Simulation summary

formula, symmetry, system, lab value, theory, remark, computed energy band gap [eV]
Cu2PdSc2, I4/mmm, -, -, LDA, -, 0.00
Au3In, Pmmn, "(001) surface, 5.1 Å film", -, HSE, -, 0.00
In, P6_3/m, -, "In (phase not stated): band gap = 0 eV (a metal, no gap)", HSE, -, 0.00
Co3Mn3Si2, R3m, "(11-20) facet, film 7.9 angstroms in thickness", -, r²SCAN, -, 0.00
MoNb3CN2, Immm, "(100) facet, film 10.9 angstroms in thickness", -, r²SCAN, -, 0.00
CoLa4Sb2, Cmmm, -, -, BEEF-vdW, -, 0.00
Zn4AgNi, C2/m, "(100) facet, film 8.6 angstroms in thickness", -, GGA-PBEsol, -, 0.00
AlAu2, Cmc2_1, "(010) facet, film 4.4 angstroms in thickness", "bulk AlAu2 (phase not stated): band gap = 0 eV (metallic, no gap)", r²SCAN, -, 0.00
Pt2Rh2Ti3, C2/m, "(001) facet, film 12.6 angstroms in thickness", -, SG4, -, 0.00
Ni4Cr, I4/m, "(110) facet, film 11.7 angstroms in thickness", -, r²SCAN, -, 0.00
AgZnVO4, I-4, "(100) surface, 12.6 Å film", -, GGA-PBEsol, -, 1.95
AgNi2Sb4, C2/m, -, -, HSE, doubtful: it relaxed to a cell whose proportions differ from the given one's by over 8%, 0.00